Crystal & System & Theory & Remark & Result \\
\hline
tBuNH2 adsorbed on α-cristobalite SiO2(101) with 2.4 OSiMe3 and 2.4 OH per nm² & coverage 0.61 per nm², intact & ωB97M-V//r2SCAN+rVV10 & not checked against measurements; distant slab atoms move, so it may depend on the cell's size; one of several forms of this termination & adsorption energy, negative when adsorption is favourable -0.75 eV \\
Hacac adsorbed on Si-terminated MnP-type RhSi(011) (axes b < a < c) & Hacac: acetylacetone (enol) & RPBE//rev-vdW-DF2 & the same calculation in rev-vdW-DF2 missed its lab check & surface binding energy of the adsorbate, E_b (negative if bound) -0.14 eV; energy of formation from CH4(g), H2O(g) and H2(g) 5.98 eV \\
GaEt3 adsorbed on Si(100)-(2×1), with one NH2 and one H on each dimer, and every NH2 on the same side of the row & coverage 0.85 per nm², intact & rev-vdW-DF2//r2SCAN+rVV10 & not checked against measurements & adsorption energy, negative when adsorption is favourable -0.98 eV \\
Ru(EtCp)2 adsorbed on Ge(100)-(2×1), with one H on each dimer atom & coverage 0.78 per nm², intact & r2SCAN+rVV10 & not checked against measurements & adsorption energy, negative when adsorption is favourable -0.64 eV \\
SiF3I adsorbed on the (110) facet of Mo3Si with Si as the terminating layer & - & RPBE//rev-vdW-DF2 & the same calculation in rev-vdW-DF2 missed its lab check & surface binding energy of the adsorbate, E_b (negative if bound) 0.18 eV; formation energy referenced to gas-phase HF, SiH4, HI and H2 -3.80 eV \\
PH3 adsorbed on hydroxylated wurtzite ZnO(10-10), with 3.0 terminal OH, 3.0 bridging OH and 3.0 H2O per nm² & coverage 0.75 per nm², intact & HSE06-D3//r2SCAN+rVV10 & not checked against measurements & adsorption energy, negative when adsorption is favourable -0.36 eV \\
adsorbed SiH2F2 on Ni/Si-terminated NiSi(111) & - & rev-vdW-DF2 & this method missed its lab check & surface binding energy of the adsorbate, E_b (negative if bound) -0.27 eV; energy of formation from HF(g), SiH4(g) and H2(g) -2.74 eV \\
adsorbed NH3 on Al/Sc-terminated Al3Sc(111) & - & optB88-vdW//rev-vdW-DF2 & the same calculation in rev-vdW-DF2 missed its lab check & surface binding energy of the adsorbate, E_b (negative if bound) -1.04 eV \\
Ru(EtCp)2 adsorbed on Al-terminated RuAl(100) precovered with 14.9 Al per nm² & 1.61 nm² cell & rev-vdW-DF2 & this method missed its lab check on clean surfaces; the layer is metastable & surface binding energy of the adsorbate, E_b (negative if bound) -0.97 eV; adsorption energy difference from the bare surface (positive if weaker) -0.22 eV \\
NH3 on unpassivated, bare Ni(100) & coverage 1.04 per nm², intact & RPBE & the same calculation in r2SCAN+rVV10 missed its lab check & adsorption energy, negative when adsorption is favourable -0.62 eV \\
HCl adsorbed on chlorinated monoclinic HfO2(-111), with 2.3 terminal Cl and 6.9 bridging Cl per nm² & coverage 0.76 per nm², intact & RPA+rSE@PBEsol//r2SCAN+rVV10 & not checked against measurements & adsorption energy, negative when adsorption is favourable -0.26 eV \\
O2 adsorbed on Ru(0001) precovered with 1.9 (EtCp) per nm² & 1.59 nm² cell & r2SCAN+rVV10//rev-vdW-DF2 & the same calculation in rev-vdW-DF2 missed its lab check on clean surfaces; an adsorbed state may be short-lived & surface binding energy of the adsorbate, E_b (negative if bound) -2.55 eV \\